- barium aluminum oxide Ba3Al4O9 (space group P6322), Be_Al defect: r2SCAN, against HSE06's band edges E_A − E_V of the dopant 1.75 eV, ionisation energy of the defect's deepest level with respect to the closer band edge 1.75 eV
- Sr3TeSe2 (space group P-3m1), Na on Sr's site: r2SCAN+rVV10, against HSE06's band edges E_A − E_V of the dopant 0.47 eV, ionisation energy of the defect's deepest level with respect to the closer band edge 0.47 eV
- KYCdSeS2 (space group R3m), P on S's site: r2SCAN+rVV10, against HSE06's band edges E_A − E_V of the dopant 0.78 eV, ionisation energy of the defect's deepest level with respect to the closer band edge 0.78 eV
- ZnAl8As6Se4 (space group C222), Be_Al defect: r2SCAN+rVV10, against HSE06's band edges E_A − E_V of the dopant 0.40 eV, ionisation energy of the defect's deepest level with respect to the closer band edge 0.40 eV